perovskite CrInO3, (001) face, 7.7 Å slab by HISS (remark: not the ground state) → largest single-site spin moment (m_max) 2.595 μB
HfSc4Mg3 in P4/mmm, tetragonal by r²SCAN → unit cell dimension a 3.261 Å, lattice parameter c 17.61 Å, ρ_calc 3.824 g/cm3, average nearest-neighbour interatomic distance 3.169 Å, shortest nearest-neighbor distance 3.152 Å
ordered In0.75Ga0.25S in P2/m, monoclinic, Se at the S position (site 1 of 4), substituted fraction x = 1/16 by vdW-DF-C09 (remark: doubtful: it includes the strain energy of another functional's geometry) → ΔE_sub 0.36 eV
Al2Sr3Si2 in Immm, orthorhombic, (010) face, 11.9 Å slab by HSE (remark: doubtful: it includes the strain energy of another functional's geometry) → surface energy per unit area 0.87 J/m2